First-principles data

Compound	Method	Energy from the start [eV]
Si: the Si(001) surface with 4 Cl added and 2 Si removed, structure 477715	PBEsol	0.12